In-Ga-O in the amorphous phase (In:Ga at. ratio 2:1), In atom (bonded to 5 O; 3.17 Å from the defect) at an O vacancy (charge 0; the missing O was bonded to 2 In and 1 Ga; nearest metals Ga at 1.5 Å, In at 1.9 Å, In at 2.4 Å, In at 3.2 Å and Ga at 3.3 Å); LAK on r2SCAN geometries (remark: such values missed their lab check, which had only other elements; a learned potential made the glass); ¹¹⁵In C_Q 182 MHz
amorphous In-Zn oxide (In:Zn = 2:1), In atom (bonded to 5 O; 3.68 Å from the defect) at interstitial H (charge +1; as a hydroxyl; nearest metals In at 2.6 Å, Zn at 2.6 Å, In at 2.7 Å, In at 2.7 Å and In at 3.0 Å); LAK on r2SCAN geometries (remark: such values missed their lab check, which had only other elements; a learned potential made the glass; includes a lasting rearrangement of the glass); ¹¹⁵In C_Q 186 MHz